1. Tc2Ru5Ir in Amm2: DFT-r2SCAN formation energy from the elements -0.13 eV atom⁻¹
2. CsRb3Th2Te6 in C2/m: r2SCAN+rVV10 formation energy from the elements -1.42 eV atom⁻¹
3. Rb2LiAmCl6 in Fm-3m: r2SCAN+rVV10 formation energy from the elements -2.32 eV atom⁻¹
4. C10H12N2O4Zn in P2/c: r2SCAN+rVV10 formation energy from the elements -0.43 eV atom⁻¹
5. Ag5Zn3 in P4/mmm: DFT-r2SCAN formation energy from the elements -0.03 eV atom⁻¹
6. CoPtZn6 in Fmmm: DFT-r2SCAN formation energy from the elements -0.17 eV atom⁻¹
7. TlRe3Br10 in C2/m: r2SCAN+rVV10 formation energy from the elements -0.52 eV atom⁻¹
8. Cs4Zn2PbSn in Amm2: DFT-r2SCAN formation energy from the elements -0.24 eV atom⁻¹